Computed values

formula	system	method	remark	E(TS) − E(adsorbed state) [eV]	transition-state energy relative to the separated reactants [eV]	reverse activation barrier relative to the adsorbed products [eV]
hydroxylated α-quartz SiO₂(0001) with 9.7 geminal silanols per nm²	etch step (*O)2Si(OH)2 + HF(g) + H2O(g) → (*O)SiF(OH)2 + *OH + H2O(g) (HF breaking the Si-O back bond, with H2O as the proton's relay), 1.44 nm² surface cell	r2SCAN+rVV10	this method missed its lab check on barriers	1.40	0.32	0.57
mono-H-terminated Si(111), one H per top-layer Si	etch step (*Si)SiH3 + HF(g) → *SiH + SiH3F(g) (HF breaking the last Si-Si back bond), 1.15 nm² surface cell	rev-vdW-DF2//r2SCAN+rVV10	r2SCAN+rVV10 missed its lab check on barriers	1.41	1.27	2.25